Compound; Space group; System; Functional; Remark; Formation energy [eV]
RhZnCuO4; Imma; neutral antisite zinc on the rhodium sublattice, 28-atom supercell, referenced to the pure elements; PBEsol; doubtful: two programs disagree under PBEsol; -0.16
GaCuTa4; I422; neutral vacant copper site, 24-atom supercell, referenced to the pure elements; r2SCAN; -; 2.42
Zn2Cd3Mg3S8; P-4; neutral zinc self-interstitial, 32-atom supercell, referenced to the pure elements; r2SCAN; -; 2.91
ZrAg2In; Fm-3m; neutral Zr vacancy, 32-atom cell, from the pure elements; r2SCAN; doubtful; 0.36
Ag15InSn4; P4/mmm; neutral O interstitial, 40-atom cell, from the pure elements; MACE-MPA-0 (machine-learned potential); -; -0.53
PdRh2Ti; P4/mmm; neutral antisite titanium on the palladium sublattice, 32-atom supercell, referenced to the pure elements; r2SCAN+SOC; -; -0.85
MoNaO2; P-1; neutral vacant oxygen site (site 4 of 4), 32-atom supercell, referenced to the pure elements; SCAN+rVV10; doubtful: it includes the strain energy of another functional's geometry; 5.81
PtMg11Sr; P-1; neutral antisite platinum on the magnesium sublattice (next to 8 Mg and 2 Pt), 26-atom supercell, referenced to the pure elements; PBEsol; -; -1.55
Rb5H3Cl2; C2/m; neutral Rb vacancy (12-fold site), 30-atom cell, from the pure elements; rev-vdW-DF2; doubtful: it includes the strain energy of another functional's geometry; 2.90
Ni5Rh2Ir; I4/mmm; neutral antisite iridium on the nickel sublattice (next to 2 Ir, 6 Ni and 4 Rh), 32-atom supercell, referenced to the pure elements; PBEsol; -; 0.05
TiPtAl; P63/mmc; neutral Pt vacancy, 36-atom cell, from the pure elements; WC; doubtful: it includes the strain energy of another functional's geometry; 3.24
Cd8S5SeTe2; Pmm2; neutral antisite selenium on the tellurium sublattice, 32-atom supercell, referenced to the pure elements; MACE-MPA-0 (machine-learned potential); -; -0.36
Al2W3Zr3C4; P-3m1; neutral antisite carbon on the aluminum sublattice, 48-atom supercell, referenced to the pure elements; PBEsol; -; 4.08
InTi2N; R3m; neutral vacant indium site, 28-atom supercell, referenced to the pure elements; SOGGA; doubtful: it includes the strain energy of another functional's geometry; 2.18
Hg2Cd2MgS5; Imm2; neutral sulfur self-interstitial, 30-atom supercell, referenced to the pure elements; r2SCAN; -; 1.36
Al5NiPt2Ru2; P4/mmm; neutral vacant ruthenium site, 40-atom supercell, referenced to the pure elements; MACE-MPA-0 (machine-learned potential); -; 1.45
Sn3TiS6Se2; P-3m1; neutral sulfur self-interstitial, 36-atom supercell, referenced to the pure elements; rVV10; -; 1.16
HgFr2F6; Fm-3m; neutral vacant francium site, 36-atom supercell, referenced to the pure elements; r2SCAN+SOC; -; 6.38
InCd2Sc3O8; Cm; neutral vacant oxygen site (site 8 of 8), 28-atom supercell, referenced to the pure elements; LDA; doubtful: it includes the strain energy of another functional's geometry; 3.27
PdF3 (palladium trifluoride); R-3c; neutral vacant palladium site, in the palladium-rich limit, using a cell of 32 atoms; PBEsol; -; 3.37
AlGa4Zn3Ca2; P-4m2; neutral calcium self-interstitial, 30-atom supercell, referenced to the pure elements; r2SCAN+SOC; doubtful: it includes the strain energy of another functional's geometry; 2.58
Sn3Ge9Si2; P1; neutral antisite tin on the germanium sublattice (site 5 of 9), 28-atom supercell, referenced to the pure elements; LDA; doubtful: it includes the strain energy of another functional's geometry; 0.14
Ta3NbO10; P1; neutral Ta vacancy (site 1 of 3), 28-atom cell, from the pure elements; r2SCAN; -; 14.40
Zn5CdO6; P31m; neutral vacant oxygen site (site 3 of 3), 36-atom supercell, referenced to the pure elements; PBEsol; -; 3.45